First-principles data

BaTi2As2 (space group No. 139) by DFT (r2SCAN) => density 5.38 g/cc, signed distance to the hull of all other phases (positive above) 80 meV/atom, atomisation energy per atom 4.50 eV/atom, density of states at the Fermi level 0.80 per eV per atom
Ni4Pd7Zn (space group No. 123) by DFT (r2SCAN) => volume per atom 13.5 Å³/atom